DFT results

r2SCAN meta-GGA run on Zn2NCl in I-42d, No. 122 finished: Zn–N nearest-neighbor distance = 1.90 Å, Zn–Cl nearest-neighbor distance = 2.63 Å
r2SCAN meta-GGA run on Ba4GaSn in P-1 finished: NN Ga–Ga separation = 2.56 Å, Ba–Ga nearest-neighbor distance = 3.45 Å, Ba–Sn nearest-neighbor distance = 3.52 Å
r2SCAN meta-GGA run on V4Cr3Ir in P4/mmm, No. 123 finished: bulk modulus B0 = 163 GPa
r2SCAN+U run on SrCaFeO4 in I4mm, No. 107 finished: Fe 3d PDOS per atom integrated over occupied states = 5.6, DOS-weighted average of E − EF over occupied Fe 3d states = -6.36 eV, O 2p PDOS per atom integrated over occupied states = 5.2, DOS-weighted average of E − EF over occupied O 2p states = -2.85 eV
r2SCAN meta-GGA run on TbPt2Sn in P63/mmc, No. 194 finished: unscreened Drude plasma energy = 4.88 eV, minimum unscreened plasma energy over polarizations = 3.38 eV, lowest plasmon energy ħω_pl = 13.57 eV, −ε1/ε2 at 633 nm = 0.27, solar absorptance αs (opaque) = 43 %, luminous transmittance T_lum for a 10 nm thin film = 44 %
r2SCAN meta-GGA run on Au2PdSn in F-43m, No. 216 finished: interband imaginary permittivity ε″ at 0.5 eV = 74, interband imaginary permittivity ε″ at 0.75 eV = 31, interband imaginary permittivity ε″ at 1 eV = 20, interband imaginary permittivity ε″ at 1.25 eV = 15, interband imaginary permittivity ε″ at 1.5 eV = 7.2, interband imaginary permittivity ε″ at 2 eV = 14
r2SCAN meta-GGA run on Cu2NpO4 in C2/m, No. 12 finished: density of states at the Fermi level with spin-orbit coupling = 0.33 per eV per atom
r2SCAN+rVV10 shifted to the HSE06 gap run on In2HfBr6 in R-3, No. 148 finished: RI (long-wavelength limit) = 2.20, high-frequency dielectric constant = 4.85, n(589 nm) = 2.32, double refraction at long wavelengths = 0.064, optical birefringence at 589 nm = 0.085, Abbe number (νd) = 13
r2SCAN meta-GGA run on RbZn4As2P in P4/mmm, No. 123 finished: me* (DOS) = 0.66 mₑ, conduction band effective density of states Nc at 300 K = 1.3e+19 cm^-3, energy difference between the first and second conduction bands = 1.19 eV, hole effective mass mp* = 0.52 mₑ, density-of-states mass md* for holes = 2.3 mₑ, effective density of states in the valence band at 300 K = 8.7e+19 cm^-3
r2SCAN meta-GGA run on Sr2AuGa3 in Pmm2, No. 25 finished: density of states at the Fermi energy = 0.29 per eV per atom
r2SCAN meta-GGA run on Ca8Rh3Ag2 in Cmmm finished: Ca-3d N(EF) per eV per Ca atom = 0.27, Rh-4d N(EF) per eV per Rh atom = 0.18, Ag-4d N(EF) per eV per Ag atom = 0.009
r2SCAN meta-GGA run on BaCu2Si in Pmmn finished: reflection dip wavelength λ_dip = 400 nm, reflectivity at the dip = 37 %